{"formula": "GaCu₄La", "sg": "No. 65", "xc": "r2SCAN", "La 5d PDOS per atom integrated over occupied states": 2.5, "centroid of the occupied La 5d PDOS (E_F = 0) [eV]": -2.46, "La 4f PDOS per atom integrated over occupied states": 0.2, "centroid of the occupied La 4f PDOS (E_F = 0) [eV]": -2.27, "Cu 3d PDOS per atom integrated over occupied states": 9.7, "centroid of the occupied Cu 3d PDOS (E_F = 0) [eV]": -3.12}
{"formula": "Sn₄PdNiCa₂", "sg": "No. 38", "xc": "r2SCAN", "Ni 3d PDOS per atom integrated over occupied states": 9.0, "centroid of the occupied Ni 3d PDOS (E_F = 0) [eV]": -1.91, "Pd 4d PDOS per atom integrated over occupied states": 9.4, "centroid of the occupied Pd 4d PDOS (E_F = 0) [eV]": -3.73, "Sn 5s PDOS per atom integrated over occupied states": 1.6, "centroid of the occupied Sn 5s PDOS (E_F = 0) [eV]": -7.55}
{"formula": "K₂CsAs", "sg": "No. 225", "xc": "r²SCAN+rVV10", "Cs 5p PDOS per atom integrated over occupied states": 5.9, "centroid of the occupied Cs 5p PDOS (E_VBM = 0) [eV]": -10.17, "K 3p PDOS per atom integrated over occupied states": 6.0, "centroid of the occupied K 3p PDOS (E_VBM = 0) [eV]": -14.92, "As 4s PDOS per atom integrated over occupied states": 1.8, "centroid of the occupied As 4s PDOS (E_VBM = 0) [eV]": -8.40}
{"formula": "GaFe₂La₂", "sg": "No. 71", "xc": "r2SCAN", "La 5d PDOS per atom integrated over occupied states": 2.4, "centroid of the occupied La 5d PDOS (E_F = 0) [eV]": -1.77, "La 4f PDOS per atom integrated over occupied states": 0.2, "centroid of the occupied La 4f PDOS (E_F = 0) [eV]": -1.21, "Fe 3d PDOS per atom integrated over occupied states": 6.6, "centroid of the occupied Fe 3d PDOS (E_F = 0) [eV]": -2.53}
{"formula": "Ba2ScAg3Sb4", "sg": "P-4m2", "xc": "r²SCAN+rVV10", "Sb 5s PDOS per atom integrated over occupied states": 1.7, "centroid of the occupied Sb 5s PDOS (E_F = 0) [eV]": -9.87, "Sb 5p PDOS per atom integrated over occupied states": 4.2, "centroid of the occupied Sb 5p PDOS (E_F = 0) [eV]": -3.18}
{"formula": "Co₆ScGe₄Si₂", "sg": "No. 191", "xc": "r2SCAN", "Sc 3d PDOS per atom integrated over occupied states": 2.1, "centroid of the occupied Sc 3d PDOS (E_F = 0) [eV]": -3.00, "Co 3d PDOS per atom integrated over occupied states": 8.0, "centroid of the occupied Co 3d PDOS (E_F = 0) [eV]": -1.94, "Ge 4s PDOS per atom integrated over occupied states": 1.4, "centroid of the occupied Ge 4s PDOS (E_F = 0) [eV]": -9.50}
{"formula": "C₁₅H₁₃FO₂", "sg": "No. 2", "xc": "r²SCAN+rVV10", "F 2p PDOS per atom integrated over occupied states": 5.3, "centroid of the occupied F 2p PDOS (E_VBM = 0) [eV]": -4.91}
{"formula": "C₁₀H₁₅CuN₃O₄", "sg": "No. 2", "xc": "r²SCAN+rVV10", "N 2p PDOS per atom integrated over occupied states": 3.6, "centroid of the occupied N 2p PDOS (E_VBM = 0) [eV]": -4.38, "H 1s PDOS per atom integrated over occupied states": 0.7, "centroid of the occupied H 1s PDOS (E_VBM = 0) [eV]": -5.54, "Cu 3d PDOS per atom integrated over occupied states": 9.2, "centroid of the occupied Cu 3d PDOS (E_VBM = 0) [eV]": -2.18}
{"formula": "LiAsF₆·H₂O", "sg": "No. 74", "xc": "r2SCAN", "O 2p PDOS per atom integrated over occupied states": 5.0, "centroid of the occupied O 2p PDOS (E_VBM = 0) [eV]": -2.22, "F 2p PDOS per atom integrated over occupied states": 5.6, "centroid of the occupied F 2p PDOS (E_VBM = 0) [eV]": -2.62}
{"formula": "AuAgPd₂Sc₄", "sg": "No. 166", "xc": "r2SCAN", "Au 5d PDOS per atom integrated over occupied states": 9.6, "centroid of the occupied Au 5d PDOS (E_F = 0) [eV]": -5.49}
{"formula": "Ca2Al(OH)6I·2H2O", "sg": "P1", "xc": "r²SCAN+rVV10", "Al 3p PDOS per atom integrated over occupied states": 0.7, "centroid of the occupied Al 3p PDOS (E_VBM = 0) [eV]": -4.13, "O 2p PDOS per atom integrated over occupied states": 5.1, "centroid of the occupied O 2p PDOS (E_VBM = 0) [eV]": -2.68, "H 1s PDOS per atom integrated over occupied states": 0.4, "centroid of the occupied H 1s PDOS (E_VBM = 0) [eV]": -5.95}
{"formula": "CeOs4As12", "sg": "Im-3", "xc": "r2SCAN", "Ce 5d PDOS per atom integrated over occupied states": 2.1, "Ce 4f PDOS per atom integrated over occupied states": 1.3, "centroid of the occupied Ce 4f PDOS (E_F = 0) [eV]": -0.72, "Os 5d PDOS per atom integrated over occupied states": 7.1, "centroid of the occupied Os 5d PDOS (E_F = 0) [eV]": -2.43, "As 4s PDOS per atom integrated over occupied states": 1.6}
{"formula": "K2AuH", "sg": "Cmcm", "xc": "r²SCAN+rVV10", "K 3p PDOS per atom integrated over occupied states": 6.0, "centroid of the occupied K 3p PDOS (E_VBM = 0) [eV]": -14.31, "Au 5d PDOS per atom integrated over occupied states": 9.9, "centroid of the occupied Au 5d PDOS (E_VBM = 0) [eV]": -3.08, "H 1s PDOS per atom integrated over occupied states": 1.6, "centroid of the occupied H 1s PDOS (E_VBM = 0) [eV]": -1.75}
{"formula": "BaSi₆", "sg": "No. 63", "xc": "r2SCAN", "Ba 5p PDOS per atom integrated over occupied states": 5.9, "centroid of the occupied Ba 5p PDOS (E_F = 0) [eV]": -14.31, "Si 3p PDOS per atom integrated over occupied states": 2.9, "centroid of the occupied Si 3p PDOS (E_F = 0) [eV]": -4.52}
{"formula": "C₆H₄Cl₂CuN₂S", "sg": "No. 11", "xc": "r²SCAN+rVV10", "Cu 3d PDOS per atom integrated over occupied states": 9.3, "centroid of the occupied Cu 3d PDOS (E_VBM = 0) [eV]": -2.32, "C 2p PDOS per atom integrated over occupied states": 2.8, "centroid of the occupied C 2p PDOS (E_VBM = 0) [eV]": -5.00, "N 2p PDOS per atom integrated over occupied states": 3.6, "centroid of the occupied N 2p PDOS (E_VBM = 0) [eV]": -5.32}
{"formula": "ScPSe₂S₂", "sg": "No. 2", "xc": "r²SCAN+rVV10", "Sc 3d PDOS per atom integrated over occupied states": 1.6, "centroid of the occupied Sc 3d PDOS (E_VBM = 0) [eV]": -2.29, "P 3p PDOS per atom integrated over occupied states": 2.9, "Se 4p PDOS per atom integrated over occupied states": 4.4, "centroid of the occupied Se 4p PDOS (E_VBM = 0) [eV]": -2.01, "S 3p PDOS per atom integrated over occupied states": 4.6}